Calculated properties

compound & system & functional & remark & ¹¹⁵In quadrupole coupling C_Q (eQV_zz/h) [MHz] \\
\hline
low-density a-InGaZnO$_{4}$ model with ρ = 5.24 g·cm⁻³ & In atom (bonded to 5 O; 3.68 Å from the defect) at an O vacancy (charge +2; the missing O was bonded to 1 Ga and 3 Zn; nearest metals Zn at 1.8 Å, Ga at 2.0 Å, Zn at 2.8 Å, Zn at 2.8 Å and In at 3.5 Å) & HSE06 on r2SCAN geometries & such values missed their lab check, which had only other elements; a learned potential made the glass; includes a lasting rearrangement of the glass; the sign means little, as η is near 1 & -138 \\